{"formula": "TiCoGa2", "sg": "Cmcm, no. 63", "xc": "r2SCAN meta-GGA", "electrons per atom (filled shells, Ti 3d)": 2.8, "band centre from the Fermi level (filled shells, Ti 3d) [eV]": -1.76, "electrons per atom (filled shells, Co 3d)": 8.0, "band centre from the Fermi level (filled shells, Co 3d) [eV]": -1.68, "electrons per atom (filled shells, Ga 4s)": 1.1, "band centre from the Fermi level (filled shells, Ga 4s) [eV]": -7.12}
{"formula": "Pb2CoPoO6", "sg": "P-1", "xc": "HSE06 hybrid DFT", "theoretical band gap [eV]": 1.17}